| Formula | Space group | Functional | Remark | ω_max(Γ) [1/cm] |
|---|---|---|---|---|
| Sr3Sc2O5Se | P4/mmm, #123 | PBEsol | without LO-TO splitting | 734 |